Crystal; System; Method; Remark; IR intensity per cell from the dynamic dipole normal to the surface [km/mol]
β-Si3N4(0001) with 6.0 NH2/nm² and 6.0 NH/nm²; "band of the rock of NH2 bonded to Si (the highest in wavenumber of 3 such; one mode per cell) at the reacting site before the step N-H* + N-Hf(NH2)3* → (N)2Hf(NH2)2* + NH3 (earlier: HfCl4 binds at N-H and loses Cl as HCl, then NH3 replaces the grafted group's Cl with NH2, releasing HCl (three times)), 1.5 nm² cell"; rev-vdW-DF2; not checked against measurements; 6.0